Within r2SCAN+D3(BJ)-ATM, Sc on the Hf site (next to 3 Se and 3 Te) in Hf3Se4Te4Ti (P3m1) (1 in every 9 substituted) is found to have a DOS near E_F (about ±0.4 eV) of 0.261 states/eV per atom. Pb4S4SnTe (11-20) (R3m) (8.5 Å slab) was studied in rSCAN (remark: doubtful: it includes the strain energy of another functional's geometry), where its E_surf equals 0.25 J/m^2. Within PBE0-1/3, La3CdAlS7 (P63) is found to have a theoretical largest E_g near the Fermi energy of 4.557 eV and a theoretical E_gap (HOMO-LUMO) of 4.557 eV. Within r²SCAN, the (001) surface of hafnium zirconium nitride (HfZrN2) (Pmmn) (16.3 Å slab) is found to have a vacuum work function of 3.64 eV. A neutral N vacancy in pyrite-type N2Sn (24-atom host supercell) was studied in CAM-B3LYP (remark: doubtful: a missing or small moment may come from starting with too little spin, or none), where its theoretical largest E_g near the Fermi energy equals 0.879 eV, its theoretical E_gap (HOMO-LUMO) equals 0.000 eV, its total spin moment per cell equals 0.000 μB and its maximum local spin moment equals 0.000 μB. Within HSE, the (100) surface of Cd2ZnS2Te (Imm2) (6.2 Å film) is found to have a mean distance to the closest neighbouring atom of 2.464 angstrom, a slab thickness d between the centres of the outermost atoms of 4.873 angstrom and a minimum interatomic distance of 2.308 angstrom. Ga2Mg3N8Si3 (P-4) was studied in r²SCAN, where its lattice constant a equals 4.513 angstrom and its lattice constant c equals 8.478 angstrom. Within HISS, the (001) surface of tantalum antimonide (Ta5Sb4) (I4/m) (3.5 Å slab) is found to have a DOS near E_F (about ±0.2 eV) of 0.716 states/eV per atom. The (100) surface of Nb-Ru compound Nb7Ru (I4/mmm) (4.6 Å slab) was studied in GGA-PBEsol, where its E_surf equals 2.50 J/m^2. the Fe-Co-Al-Ga compound Fe4Co6AlGa (C2/m) was studied in PBEsol+DMFT, where its largest screened d-shell local moment in the paramagnetic phase equals 2.476 μB and its maximum short-time (τ = 0) d-shell moment equals 2.714 μB. The (010) surface of beryllium zinc telluride (BeZnTe2) (Pna21) (4.1 Å slab) was studied in rSCAN, where its electron affinity χ equals 3.02 eV. Within vdW-DF-C09, In2S2Se (I41md) is found to have a theoretical largest E_g near the Fermi energy of 1.746 eV and a theoretical E_gap (HOMO-LUMO) of 1.746 eV. Within GGA-PBEsol, the (11-20) surface of Pd-Ni-Au-In compound PdNiAuIn2 (P3m1) (8.8 Å slab) is found to have a vacuum work function of 4.54 eV. Within GGA-PBEsol, a neutral Sb vacancy (site 2 of 2) in cesium sodium magnesium antimonide (CsNaMg2Sb2) (P4mm) (24-site supercell, all Δμ = 0 relative to the elemental phases) is found to have a formation enthalpy of 2.74 eV. P substituting for O in SrLa2O4 (Fd-3m) (1 in 16) was studied in GGA-PBEsol, where its total spin moment per cell equals 1 μB. Within GGA-PBEsol, a (100) film of Ag-Cu-Al compound AgCu4Al2 (thickness ≈ 8 Å, indices referred to the ordered cell, Ir substituted for the outermost Ag) is found to have a DOS near E_F (about ±0.2 eV) of 0.403 states/eV per atom. Within GGA-PBEsol, the (010) surface of Ti-Ir compound TiIr (Cmcm) (8.2 Å slab) (remark: doubtful: the cells may differ in a second way, such as a distortion that only some of them made, so their differences needn't come from the stated change) is found to have an E_surf of 2.62 J/m^2. Within optB88-vdW, a sheet of MoSSe3W (P2/m) (1-layer) is found to have a harmonic mean of the directional hole effective masses of 0.542 m_e. Within GGA-PBEsol, the (11-20) surface of HgP2 (P63/mmc) (8.2 Å film) is found to have a mean distance to the closest neighbouring atom of 2.390 angstrom, a slab thickness d between the centres of the outermost atoms of 7.051 angstrom and a minimum interatomic distance of 2.097 angstrom. Within vdW-DF2, Sb on the Sn site (next to 1 Ge, 1 Si and 2 Sn) in Ge3Si2Sn3 (Pm) (1 in every 12 substituted) (remark: doubtful: it includes the strain energy of another functional's geometry) is found to have a ΔE_sub of 0.04 eV. Ag4O12P2TaV (Cm) was studied in GGA-PBEsol (remark: doubtful), where its CBM effective mass equals 3.50 m_e. zinc metagermanate (Pnma) was studied in HISS, where its theoretical largest E_g near the Fermi energy equals 5.113 eV and its theoretical E_gap (HOMO-LUMO) equals 5.113 eV. The (11-20) surface of rubidium mercury thallium chloride (RbHgTlCl6) (P312) (3.4 Å slab) was studied in GGA-PBEsol, where its mean distance to the closest neighbouring atom equals 2.511 angstrom, its slab thickness d between the centres of the outermost atoms equals 3.379 angstrom and its minimum interatomic distance equals 2.324 angstrom. B substituting for O in cubic BaFeO3 (Pm-3m) (1 in 24) was studied in GGA-PBEsol, where its DOS near E_F (about ±0.4 eV) equals 0.356 states/eV per atom, its spin polarization P close to the Fermi level equals -35.78 %, its total spin moment per cell equals 28.89 μB and its maximum local spin moment equals 3.332 μB.